Computed values

Formula & Case & Method & Remark & Result \\
\hline
gaseous octamethylcyclotetrasiloxane (OMCTS) & C atom (bonded to 3 H and Si; one of 8 alike), isolated molecule & r²SCAN+rVV10 & - & C–H bond length 1.09 angstrom; C–Si bond length 1.85 angstrom \\
a-InGaZnO4 (low density, 5.53 g/cc) & O atom (bonded to 2 In and 2 Zn; 2.97 Å from the defect) at an O vacancy holding one H (charge +1; as H on metal; the missing O was bonded to 1 Ga and 2 Zn; nearest metals Ga at 1.7 Å, Zn at 2.0 Å, Ga at 3.0 Å, Zn at 3.1 Å and Ga at 3.7 Å) & r2SCAN & not checked against measurements; a learned potential made the glass; without the cell's charged background, about 0.2 eV higher per unit of positive charge; with the core hole its sign may differ & initial-state ΔBE(O 1s) vs. the O mean in the defect-free film 0.62 eV; defect-induced initial-state shift in the O 1s binding energy of the same atom 0.10 eV \\